MgCd2HgTe4 (I-42m), Ga substituting for Hg, 1 in 4 | r2SCAN50 | largest spin moment on one atom: 0.258 μB
Cs2MnBr6 (Fm-3m), (111) surface, 12.2 Å film | r2SCAN | largest spin moment on one atom: 3.265 μB
silver lead manganese chloride Ag2PbMnCl6 (No. 148) | r2SCAN+rVV10 | largest spin moment on one atom: 4.582 μB
strontium cobalt niobium oxide Sr2CoNbO6 (No. 225), Zn incorporated on the Co sublattice, on 1 of 4 sublattice sites | r2SCAN | largest spin moment on one atom: 3.142 μB
tantalum tungsten oxide TaWO4, (100) film, t_film ≈ 8 Å, surface ∥ parent {001}_tet, Ru replacing the outermost Ta | r2SCAN | largest spin moment on one atom: 0.594 μB
calcium manganese fluoride CaMnF6 (No. 12), (100) slab, 11.7 Å slab | HSEsol | largest spin moment on one atom: 2.637 μB
Ca2AlCrF10 (P-1) | PBEsol | largest spin moment on one atom: 2.314 μB | energy of mixing from CaCrF5 and CaAlF5 in the C2/c structure: 1.387 meV/atom
nickel rhodium fluoride NiRhF6 (No. 148) | r2SCAN+rVV10 | largest spin moment on one atom: 1.808 μB
gadolinium lanthanum oxide GdLa2O3, (10-10) film, thickness ≈ 9 Å, indices referred to the ordered cell | HSEsol | largest spin moment on one atom: 6.987 μB
wurtz-stannite AgCd2GaS4, Bi incorporated on the S sublattice (site 3 of 3), on 1 of 16 sublattice sites | vdW-DF-cx (remark: doubtful: differences from other cells or methods may come from unequal k-meshes, smearings or other settings) | largest spin moment on one atom: 0.480 μB
sodium cobalt sulfide Na2CoS2 (No. 72) | HISS | largest spin moment on one atom: 2.509 μB
cesium chromium selenide CsCrSe2 (No. 166), (11-20) slab, 7.7 Å slab | r2SCAN+rVV10 | largest spin moment on one atom: 3.227 μB
Fe-Co-Ni compound Fe3Co2Ni (No. 156) | HSE06 (remark: not the ground state) | largest spin moment on one atom: 3.102 μB
protactinium chloride PaCl4 (No. 141), (001) slab, 13.1 Å slab | PBEsol | largest spin moment on one atom: 0.975 μB
sodium lead manganese chloride Na2PbMnCl6 (No. 146) | SOGGA | largest spin moment on one atom: 4.398 μB
cobalt iron nickel oxide CoFeNiO4 (No. 74) | HISS | largest spin moment on one atom: 4.028 μB
La-Ru-Co-Ga compound La2Ru3CoGa4 (No. 115), neutral interstitial La, supercell of 30 atoms | PBEsol (remark: doubtful: two programs disagree under PBEsol) | largest spin moment on one atom: 0.151 μB
SrTaNO2 (No. 108), neutral N vacancy defect, supercell of 40 atoms | r2SCAN | largest spin moment on one atom: 0.026 μB
strontium chromium manganese fluoride SrCrMn2F8 (No. 65), (100) slab, 3.5 Å slab | AM05 (remark: not the ground state) | largest spin moment on one atom: 4.595 μB
cubic Rb2TiF6 (No. 225), S incorporated on the F sublattice, on 1 of 24 sublattice sites | PBEsol (remark: doubtful: the result may have an error that comes from the set-up or the analysis) | largest spin moment on one atom: 0.658 μB
Sr2IrInO6 (C2/m), neutral Sr vacancy, 30-atom cell | r2SCAN | largest spin moment on one atom: 1.228 μB
V2Si2O7 (No. 12) | GAM | largest spin moment on one atom: 1.999 μB
Fe-Pt-Cu compound FePtCu (No. 44), (100) slab, 4.0 Å slab | PBEsol (remark: doubtful: the result may have an error that comes from the set-up or the analysis) | largest spin moment on one atom: 3.083 μB
V-Ru-Ir-Ga compound VRuIrGa (No. 216), (110) slab, 4.2 Å slab | PBEsol (remark: doubtful) | largest spin moment on one atom: 0.000 μB